First-principles data

compound & case & method & electron affinity [eV] \\
\hline
WS2 & two-dimensional (2D) nanosheet, double layer, interlayer rotation 180°, S at the W top site & SCAN & 4.00 \\
BP & sheet & DFT-LDA & 4.45 \\
Bi2Te2Se & two-dimensional (2D) nanosheet, 2L, parallel, top-layer Te over bottom-layer Bi & PBE+D3(BJ) & 4.50 \\
SnS2 & two-dimensional (2D) nanosheet & PBE+D3(BJ) & 5.23 \\
CdCl2 & two-dimensional (2D) nanosheet, bilayer, 0° twist, Cl atop Cl & SCAN & 4.00 \\